## PtPdSi4 (space group #166)
LDA results
calculated band gap: 0.00 eV

## TaVRuAl (space group #216)
HSE06 results
calculated widest gap near the Fermi level: 0.659 eV
calculated gap between filled and empty levels: 0.659 eV
largest spin moment on one atom: 2.441 μB